substitutional N at the O site in amorphous InGaZnO4, oxygen position formerly bound to one zinc atom at 2.16 Å and three indium atoms at 2.06, 2.21 and 2.24 Å / r2SCAN (remark: a learned potential made the glass; not checked against measurements, and a related check on crystals missed; a single hole may be bound too weakly; one site in one model; includes a lasting rearrangement of the glass) / acceptor level (0/-1) below E_c: 0.75 eV / acceptor ionization energy (0/-1): 0.70 eV
amorphous indium zinc oxide (In:Zn = 5:1 in atomic ratio) with interstitial oxygen, local structure when q = 0: peroxide unit, O–Zn/O–In = 1.95/2.36 Å for one O and 2.12/2.15 Å for the other / HSE06 (relaxed in HSE06) (remark: a learned potential made the glass; not checked against measurements, and a related check on crystals missed; the RPA puts such levels lower in energy; one site in one model) / transition level (0/-2) below E_c: 0.34 eV
interstitial O in amorphous In-Ga-Zn oxide (In:Ga:Zn = 5:1:3), at a site where it rests at charge 0 as a peroxide ion, with O bonded to Ga at 2.03 Å, Zn at 2.14 Å, In at 2.37 Å, and O bonded to Zn at 2.13 Å, Zn at 2.21 Å, In at 2.31 Å / HSE06 (remark: a learned potential made the glass; not checked against measurements, and a related check on crystals missed; a single hole may be bound too weakly; one site in one model) / acceptor level (0/-1) below E_c: 0.34 eV / double acceptor level (-1/-2) below E_c: 0.93 eV / acceptor ionization energy (0/-1): 1.80 eV / double acceptor level (-1/-2) above E_v: 1.21 eV
O interstitial in 2:3:1 (In:Ga:Zn) amorphous In-Ga-Zn oxide, at a site where it rests at charge 0 as a peroxide ion, with O bonded to Ga at 2.11 Å, In at 2.20 Å, In at 2.54 Å, and O bonded to Ga at 2.16 Å, In at 2.17 Å, In at 2.48 Å / r2SCAN (remark: a learned potential made the glass; not checked against measurements, and a related check on crystals missed; the RPA puts such levels lower in energy; one site in one model; includes a lasting rearrangement of the glass) / transition level (0/-2) below E_c: 1.03 eV
F dopant at the O site of amorphous In-Zn-O with cation ratio In:Zn = 1:5, in place of an O atom that was bonded to four Zn atoms at 1.94, 1.94, 2.03 and 2.14 Å / DD-PBE0 (remark: a learned potential made the glass; not checked against measurements; one site in one model) / transition level (+1/-1) below E_c: -0.48 eV
F dopant at the O site of amorphous In-Ga-O with cation ratio In:Ga = 1:5, 3-fold O site, pre-defect distances 1.83/1.85 Å to Ga and 2.13 Å to In / DD-PBE0 (remark: a learned potential made the glass; not checked against measurements; one site in one model; the ion has left its site, so it's more like an interstitial near a neutral vacancy) / transition level (+1/-1) below E_c: 0.20 eV
amorphous indium gallium oxide (In:Ga = 2:1 in atomic ratio) with interstitial oxygen, at a site where it rests at charge 0 as a peroxide ion, with O bonded to Ga at 2.02 Å, Ga at 2.02 Å, In at 2.30 Å, and O bonded to In at 2.20 Å, In at 2.21 Å / HSE06 (relaxed in HSE06) (remark: a learned potential made the glass; not checked against measurements, and a related check on crystals missed; the RPA puts such levels lower in energy; one site in one model) / transition level (0/-2) below E_c: 0.76 eV
an O vacancy holding one H in amorphous In-Ga oxide (In:Ga = 1:1), mean over sites / HSE06 (remark: a learned potential made the glass; not checked against measurements; the RPA puts such levels lower in energy; some of its traps are shallow in r2SCAN, and may ionise in a larger cell) / transition level (+1/-1) below E_c: -0.73 eV / position of the +1/-1 charge-state transition below the conduction band bottom, once each charge state has taken any downhill hop: -0.85 eV